DFT results

Task: estimate the HSE06 ΔSCF on r2SCAN+rVV10 geometries result for a Si atom (in C3H9Si; bonded to 3 C, and to O of the surface) of reacted SiHMe3 (split into C3H9Si (on O) and H (on Zn)) on hydroxylated wurtzite ZnO(0001) surface with 5.6 OH per nm² in bridge sites (adsorbate coverage of 0.92 per nm²) (remark: not checked against measurements; the slab has an unscreened polarization field; other products may be lower).
Answer: core-level Si 2p3/2 binding-energy shift (relative to Si bonded to H and 3 C in gaseous SiHMe3) -2.57 eV